Calculated properties

crystal; symmetry; case; theory; result
Hf3S5Se; -; free-standing 2D crystal; GGA-PBEsol; ionisation energy 6.12 eV
NbMoPt6; P-6m2; [0001] axis strained uniaxially by -1%; optB88-vdW; "N(E) within ~0.2 eV of EF 0.622 states/eV per atom; elastic strain energy 1.652 meV atom⁻¹; applied uniaxial stress (σ > 0 for tension) -3.172 GPa"